Simulation summary

Crystal  Symmetry  System  Method  Remark  Result
WNi3  P63/mmc, hexagonal  -  GGA-PBEsol  -  D(E) averaged from about 0.2 eV below to about 0.2 eV above E_F 0.949 states/eV per atom; modulus of rigidity (Hill average) 106.2 GPa; polycrystalline Young's modulus (Hill) 281.3 GPa; structural energy difference relative to the I4/mmm form 45.88 meV/atom; Hill-averaged Poisson ratio 0.325; longitudinal acoustic velocity (polycrystalline average) 5.622 km s⁻¹
SrTiPt2Al  I-4m2, tetragonal  -  rSCAN  -  D(E) averaged from about 0.2 eV below to about 0.2 eV above E_F 0.978 states/eV per atom
Ta2GaC  R-3m, rhombohedral  -  vdW-DF  -  D(E) averaged from about 0.2 eV below to about 0.2 eV above E_F 0.462 states/eV per atom; average Fermi velocity 5.054 10⁵ m/s
TiCu3In2  P4/mmm  -  HSE12s  -  D(E) averaged from about 0.2 eV below to about 0.2 eV above E_F 0.258 states/eV per atom; near-E_F spin polarization 6.33 %; maximum local spin moment 0.824 μB
TiRh2Ge2  I4/mmm, tetragonal  under biaxial strain of +2% in the (001) plane  HSE  -  D(E) averaged from about 0.2 eV below to about 0.2 eV above E_F 0.430 states/eV per atom; elastic strain energy 10.67 meV/atom; mean biaxial stress (tension positive) 5.051 GPa
MnRuNiAl  F-43m  -  SCAN+rVV10  -  D(E) averaged from about 0.2 eV below to about 0.2 eV above E_F 0.478 states/eV per atom; average Fermi velocity 1.713 10⁵ m/s; near-E_F spin polarization 83.25 %; maximum local spin moment 3.413 μB
Au2AgIn2Sn  P-4m2, tetragonal  under biaxial strain of -0.75% in the (001) plane  LDA  -  D(E) averaged from about 0.2 eV below to about 0.2 eV above E_F 0.332 states/eV per atom
Zn3Ru  P63/mmc, hexagonal  -  LDA  -  D(E) averaged from about 0.2 eV below to about 0.2 eV above E_F 0.404 states/eV per atom
ZrHfSn  P4/nmm, tetragonal  -  HISS  -  D(E) averaged from about 0.2 eV below to about 0.2 eV above E_F 0.582 states/eV per atom
ordered GaP0.25As0.25Sb0.5  R3m, rhombohedral  pressure: 6 GPa  GGA-PBEsol  -  D(E) averaged from about 0.2 eV below to about 0.2 eV above E_F 0.028 states/eV per atom
Pd2B  C2/m, monoclinic  cell parameters taken from Ni2B  AM05  -  D(E) averaged from about 0.2 eV below to about 0.2 eV above E_F 0.233 states/eV per atom
FePdCu2  P4mm, tetragonal  [100] axis strained uniaxially by -2%  r²SCAN  -  D(E) averaged from about 0.2 eV below to about 0.2 eV above E_F 0.504 states/eV per atom; average Fermi velocity 5.054 10⁵ m/s; near-E_F spin polarization -39.74 %; maximum local spin moment 3.169 μB; elastic strain energy 2.352 meV/atom; applied uniaxial stress (σ > 0 for tension) -3.129 GPa
Sc2AgGa  P4/mmm, tetragonal  -  r²SCAN+rVV10  -  D(E) averaged from about 0.2 eV below to about 0.2 eV above E_F 0.753 states/eV per atom
Ti4RhPd  P4/mmm  -  OFR2  -  D(E) averaged from about 0.2 eV below to about 0.2 eV above E_F 0.654 states/eV per atom
ordered W0.5Mo0.5Pt2  P4/mmm, tetragonal  [001] axis strained uniaxially by +2.4%  optB88-vdW  -  D(E) averaged from about 0.2 eV below to about 0.2 eV above E_F 0.696 states/eV per atom; applied uniaxial stress (σ > 0 for tension) 6.652 GPa
MgHf2C  P63/mmc, hexagonal  -  MS-B86bl  -  D(E) averaged from about 0.2 eV below to about 0.2 eV above E_F 0.604 states/eV per atom
Ba4GeP  P4/mmm, tetragonal  +1.8% [110]/[001] shear strain  HSE  -  D(E) averaged from about 0.2 eV below to about 0.2 eV above E_F 0.546 states/eV per atom; elastic strain energy 0.329 meV/atom; shear stress 0.145 GPa
YSc2S3  P-3m1, trigonal  -  LDA  -  D(E) averaged from about 0.2 eV below to about 0.2 eV above E_F 0.460 states/eV per atom
TiNi2Ga  P4/mmm  -  r²SCAN+rVV10  -  D(E) averaged from about 0.2 eV below to about 0.2 eV above E_F 0.740 states/eV per atom; average Fermi velocity 2.942 10⁵ m/s
ordered NbGa0.5Al1.5  R-3m, rhombohedral  -  WC  -  D(E) averaged from about 0.2 eV below to about 0.2 eV above E_F 0.590 states/eV per atom
CsCo2P2  I4/mmm, tetragonal  [001] axis strained uniaxially by +0.8%  HSE  -  D(E) averaged from about 0.2 eV below to about 0.2 eV above E_F 0.189 states/eV per atom; elastic strain energy 0.310 meV/atom; applied uniaxial stress (σ > 0 for tension) 0.641 GPa
ScZrRuCo  F-43m  -  r²SCAN+rVV10  doubtful: a missing or small moment may come from starting with too little spin, or none  D(E) averaged from about 0.2 eV below to about 0.2 eV above E_F 0.427 states/eV per atom; average Fermi velocity 3.561 10⁵ m/s
V8Pd  I4/mmm, tetragonal  -  MS-PBEl  -  D(E) averaged from about 0.2 eV below to about 0.2 eV above E_F 1.034 states/eV per atom
VAu2  I4/mmm, tetragonal  -  r²SCAN  not the ground state  D(E) averaged from about 0.2 eV below to about 0.2 eV above E_F 0.643 states/eV per atom; average Fermi velocity 3.487 10⁵ m/s; near-E_F spin polarization 54.05 %; maximum local spin moment 2.124 μB
Ni5GeGa  P4/mmm, tetragonal  -  r²SCAN+rVV10  -  D(E) averaged from about 0.2 eV below to about 0.2 eV above E_F 0.889 states/eV per atom
LaHf2Ga2  I4/mmm  -  HSEsol  -  D(E) averaged from about 0.2 eV below to about 0.2 eV above E_F 0.814 states/eV per atom
Ca2IrNi  R3m, rhombohedral  cell parameters taken from Sr2IrNi  rVV10  -  D(E) averaged from about 0.2 eV below to about 0.2 eV above E_F 1.058 states/eV per atom; average Fermi velocity 2.182 10⁵ m/s
CaPtAl  P4/nmm  -  AM05  -  D(E) averaged from about 0.2 eV below to about 0.2 eV above E_F 0.511 states/eV per atom
Hf3TiIr4  Imm2  -  optB88-vdW  -  D(E) averaged from about 0.2 eV below to about 0.2 eV above E_F 0.679 states/eV per atom
MgYAuGa  F-43m, cubic  -  GGA-PBEsol  -  D(E) averaged from about 0.2 eV below to about 0.2 eV above E_F 0.309 states/eV per atom; average Fermi velocity 8.847 10⁵ m/s; modulus of rigidity (Hill average) 29.20 GPa; polycrystalline Young's modulus (Hill) 78.22 GPa; stiffness matrix element C11 105.0 GPa; stiffness matrix element C12 69.14 GPa
ordered In0.75Al0.25Bi  R3m, rhombohedral  cell parameters taken from In3AlSb4  optB88-vdW  -  D(E) averaged from about 0.2 eV below to about 0.2 eV above E_F 0.060 states/eV per atom
vanadium disilicide  Fddd, orthorhombic  -1.5% (100) biaxial strain, out-of-plane dimension fixed  LDA  -  D(E) averaged from about 0.2 eV below to about 0.2 eV above E_F 0.491 states/eV per atom